DFT results

r2SCAN+U predicts that monoclinic Ca₂Mn(BO₃)₂ (C2/m, monoclinic) has an elastic constant (C11) of 222 GPa, an elastic constant (C12) of 69.8 GPa, an elastic constant (C13) of 84.9 GPa, an elastic constant (C22) of 254 GPa, an elastic constant (C23) of 65.9 GPa and an elastic constant (C33) of 171 GPa.
r²SCAN gives La2Cu2O2TeS (P4mm) an elastic constant (C11) of 167 GPa, an elastic constant (C12) of 42.9 GPa, an elastic constant (C13) of 55.4 GPa, an elastic constant (C33) of 100 GPa, an elastic constant (C44) of 24.6 GPa and an elastic constant (C66) of 40.2 GPa.
r²SCAN predicts that tetragonal Ba₂Ag₃InGa₄ (P-4m2, tetragonal) has an elastic constant (C11) of 92.2 GPa, an elastic constant (C12) of 23.1 GPa, an elastic constant (C13) of 44.5 GPa, an elastic constant (C33) of 79.2 GPa, an elastic constant (C44) of 32.5 GPa and an elastic constant (C66) of 15.8 GPa.
r2SCAN+rVV10 predicts that monoclinic C₃H₁₀Br₃NSn (P2₁, monoclinic) has an elastic constant (C11) of 18.7 GPa, an elastic constant (C12) of 5.8 GPa, an elastic constant (C13) of 9.2 GPa, an elastic constant (C22) of 18.0 GPa, an elastic constant (C23) of 7.4 GPa and an elastic constant (C33) of 16.4 GPa.
r²SCAN gives Pt2Si3 (Pnma) an elastic constant (C11) of 290 GPa, an elastic constant (C12) of 121 GPa, an elastic constant (C13) of 119 GPa, an elastic constant (C22) of 183 GPa, an elastic constant (C23) of 127 GPa and an elastic constant (C33) of 325 GPa.
r²SCAN predicts that LaAuS2 (Pbcm) has an elastic constant (C44) of 37.2 GPa, an elastic constant (C55) of 25.2 GPa and an elastic constant (C66) of 28.4 GPa.
r²SCAN predicts that orthorhombic La₃ScO₆ (Cmc2₁, orthorhombic) has an elastic constant (C11) of 186 GPa, an elastic constant (C12) of 71.5 GPa, an elastic constant (C13) of 82.2 GPa, an elastic constant (C22) of 178 GPa, an elastic constant (C23) of 74.7 GPa and an elastic constant (C33) of 243 GPa.
r2SCAN+rVV10 predicts that triclinic C₁₂H₂₄MnN₁₀O₁₀ (P-1, triclinic) has an elastic constant (C24) of -3.9 GPa, an elastic constant (C25) of 1.9 GPa, an elastic constant (C26) of -13.3 GPa, an elastic constant (C34) of -12.9 GPa, an elastic constant (C35) of 4.7 GPa and an elastic constant (C36) of -8.2 GPa.
r²SCAN gives tetragonal Sc₃BC₃ (P4/mmm, tetragonal) an elastic constant (C11) of 288 GPa, an elastic constant (C12) of 66.8 GPa, an elastic constant (C13) of 68.1 GPa, an elastic constant (C33) of 316 GPa, an elastic constant (C44) of -1.0 GPa and an elastic constant (C66) of 114 GPa.
r²SCAN predicts that Ba6Mg5Zn (Cmmm) has an elastic constant (C11) of 35.4 GPa, an elastic constant (C12) of 2.4 GPa, an elastic constant (C13) of 13.7 GPa, an elastic constant (C22) of 36.3 GPa, an elastic constant (C23) of 13.2 GPa and an elastic constant (C33) of 24.3 GPa.
r²SCAN gives beta-Ca₃Al₂N₄ an elastic constant (C46) of 23.6 GPa.
r²SCAN predicts that tetragonal HgCd(SeCN)₄ (I-4, tetragonal) has an elastic constant (C16) of -0.1 GPa.
r²SCAN gives orthorhombic Ca₃Zn₄Ge₄ (Immm, orthorhombic) an elastic constant (C11) of 100 GPa, an elastic constant (C12) of 25.1 GPa, an elastic constant (C13) of 27.0 GPa, an elastic constant (C22) of 150 GPa, an elastic constant (C23) of 37.5 GPa and an elastic constant (C33) of 156 GPa.
r²SCAN gives Ca5AuZn2 (I4/mcm) an elastic constant (C11) of 53.0 GPa, an elastic constant (C12) of 21.5 GPa, an elastic constant (C13) of 29.1 GPa, an elastic constant (C33) of 41.0 GPa, an elastic constant (C44) of 15.4 GPa and an elastic constant (C66) of 15.9 GPa.
r2SCAN+rVV10 gives KCeAgS3 (Cmcm) an elastic constant (C44) of 9.0 GPa, an elastic constant (C55) of 28.7 GPa and an elastic constant (C66) of 18.6 GPa.
r2SCAN+U gives monoclinic Co₃Se₄O₁₀Cl₂ (C2/m, monoclinic) an elastic constant (C11) of 54.0 GPa, an elastic constant (C12) of 24.3 GPa, an elastic constant (C13) of 30.4 GPa, an elastic constant (C22) of 107 GPa, an elastic constant (C23) of 32.0 GPa and an elastic constant (C33) of 78.1 GPa.
r²SCAN gives Cu2(CH4N2S)(CN)2 (P21) an elastic constant (C44) of 16.3 GPa, an elastic constant (C55) of 7.3 GPa, an elastic constant (C66) of 5.4 GPa, an elastic constant (C15) of -1.9 GPa, an elastic constant (C25) of -2.8 GPa and an elastic constant (C35) of -3.5 GPa.
r²SCAN predicts that SrS2O7 (P-1) has an elastic constant (C45) of -11.7 GPa, an elastic constant (C46) of -3.7 GPa and an elastic constant (C56) of 6.6 GPa.
r²SCAN predicts that hexagonal Zr₄GaC₂S (P-6m2, hexagonal) has an elastic constant (C11) of 300 GPa, an elastic constant (C12) of 76.8 GPa, an elastic constant (C13) of 82.2 GPa, an elastic constant (C33) of 271 GPa and an elastic constant (C44) of 110 GPa.
r2SCAN+U predicts that triclinic GaV₂O₅ (P-1, triclinic) has an elastic constant (C45) of -1.3 GPa, an elastic constant (C46) of -0.1 GPa and an elastic constant (C56) of 16.2 GPa.
r2SCAN+rVV10 gives monoclinic Ba₂GeP₂ (P2₁/c, monoclinic) an elastic constant (C11) of 79.6 GPa, an elastic constant (C12) of 25.9 GPa, an elastic constant (C13) of 15.9 GPa, an elastic constant (C22) of 75.2 GPa, an elastic constant (C23) of 22.6 GPa and an elastic constant (C33) of 95.9 GPa.
r²SCAN gives Ca4HoO(BO3)3 (Cm) an elastic constant (C11) of 184 GPa, an elastic constant (C12) of 71.8 GPa, an elastic constant (C13) of 85.7 GPa, an elastic constant (C22) of 187 GPa, an elastic constant (C23) of 72.3 GPa and an elastic constant (C33) of 170 GPa.
r2SCAN+U+rVV10 predicts that triclinic Fe₃(SO₄)₂(OH)₅·2H₂O (P1, triclinic) has an elastic constant (C45) of -3.6 GPa, an elastic constant (C46) of -3.7 GPa and an elastic constant (C56) of -1.9 GPa.
r2SCAN+rVV10 gives monoclinic Pb₂Te₃ (C2/c, monoclinic) an elastic constant (C11) of 49.1 GPa, an elastic constant (C12) of 32.2 GPa, an elastic constant (C13) of 12.6 GPa, an elastic constant (C22) of 42.7 GPa, an elastic constant (C23) of 25.9 GPa and an elastic constant (C33) of 52.7 GPa.